## CuAg in R-3m, no. 166
EAM (force field) results
remark: without LO-TO splitting
highest phonon wavenumber at q = 0 (without LO–TO splitting): 210 cm^-1

## InAgYNa in P4mm, no. 99
PBE results
remark: without LO-TO splitting
highest phonon wavenumber at q = 0 (without LO–TO splitting): 164 cm^-1

## Zn3Cd2S3Te2 in R3m, no. 160
PET-OMat-S (machine-learned potential) results
remark: without LO-TO splitting
highest phonon wavenumber at q = 0 (without LO–TO splitting): 305 cm^-1

## IrCuAl4 in I422
SevenNet-0 (machine-learned potential) results
remark: without LO-TO splitting
highest phonon wavenumber at q = 0 (without LO–TO splitting): 304 cm^-1

## PdPtSi in P-62m, no. 189
PET-OMAD-S (machine-learned potential) results
remark: without LO-TO splitting
highest phonon wavenumber at q = 0 (without LO–TO splitting): 381 cm^-1

## ZnCuNiTi in P4mm, no. 99
PBE results
remark: without LO-TO splitting
highest phonon wavenumber at q = 0 (without LO–TO splitting): 257 cm^-1

## NbTa2Ge6 in C222, no. 21
SevenNet-0 (machine-learned potential) results
remark: without LO-TO splitting
highest phonon wavenumber at q = 0 (without LO–TO splitting): 222 cm^-1

## Sr2HfTiO6 in I4/m
PBEsol results
remark: without LO-TO splitting
highest phonon wavenumber at q = 0 (without LO–TO splitting): 823 cm^-1

## ZnRhIrGe in F-43m, no. 216
PBE results
remark: without LO-TO splitting
highest phonon wavenumber at q = 0 (without LO–TO splitting): 203 cm^-1

## TaCrC2 in R-3m, no. 166
MACE-MPA-0 (machine-learned potential) results
remark: without LO-TO splitting
highest phonon wavenumber at q = 0 (without LO–TO splitting): 600 cm^-1

## PbSiCS in R3m
PET-MAD-S 1.6+D3(BJ) (machine-learned potential) results
remark: without LO-TO splitting
highest phonon wavenumber at q = 0 (without LO–TO splitting): 974 cm^-1

## PtCoSi2 in P21, no. 4
MACE-MPA-0 (machine-learned potential) results
remark: without LO-TO splitting
highest phonon wavenumber at q = 0 (without LO–TO splitting): 341 cm^-1